First-principles data

formula  system  functional  remark  acid dissociation constant (pKa) at 25 °C  standard Gibbs free energy of reaction at 25 °C [kJ mol⁻¹]
loss of H⁺ and H2O from [Au(C2HO4)(H2O)3]²⁺ to give [Au(C2O4)(H2O)2]⁺ in aqueous solution  ligand, in any protonation state: oxalate  ωB97M-V/SMD//B3LYP-D4 with no outer waters and a literature proton hydration energy  this method missed its lab check; the method's mean absolute error on like measurements is 4.1 log units  -21.1  -120.5